S substituting for Al at the Σ5 (210)[001] symmetric tilt grain boundary in CsCl-type NiAl, 1.36 solute atoms per nm²
functional: r2SCAN meta-GGA
remark: not checked against measurements
segregation energy from the same sort of site in bulk NiAl (negative if bound) (most stable site): -1.90 eV